Calculated properties

We ran HSE06 on a (100)-oriented surface of CaLa4Te5 (space group I4/mmm) (film thickness 9.0 Å) and found that its N(E) within ~0.2 eV of E_F is 0.520 states/eV per atom.

When SrPtZn (space group P-6m2) is calculated with HSE06, the N(E) within ~0.2 eV of E_F is 0.312 states/eV per atom and the Fermi-surface average of v_F is 8.425 10⁵ m/s.

When MoPd2 (space group R-3m) is calculated with PBEsol, the N(E) within ~0.2 eV of E_F is 1.055 states/eV per atom and the Fermi-surface average of v_F is 4.201 10⁵ m/s.

We ran r2SCAN on a two-dimensional crystal of CuZnBi (space group Cmcm) (2-layer slab) and found that its N(E) within ~0.2 eV of E_F is 0.243 states/eV per atom.

When a (001)-oriented surface of FeIr2 (space group C2/m) (film thickness 12.1 Å) is calculated with HSE12s (remark: not the ground state), the N(E) within ~0.2 eV of E_F is 0.580 states/eV per atom, the degree of spin polarisation around E_F is -5.35 % and the largest atomic spin magnetic moment is 3.811 μ_B.

We ran r2SCAN on a (110)-oriented surface of Hf5CoZn4 (space group P4/mmm) (film thickness 6.8 Å) and found that its N(E) within ~0.2 eV of E_F is 0.883 states/eV per atom.

We ran v2-sregTM on a (11-20)-oriented surface of Hf4C2AsSe (space group P-6m2) (film thickness 6.8 Å) and found that its N(E) within ~0.2 eV of E_F is 0.448 states/eV per atom.

We ran mBEEF on Ag3Cu4 (space group R-3m) and found that its N(E) within ~0.2 eV of E_F is 0.274 states/eV per atom.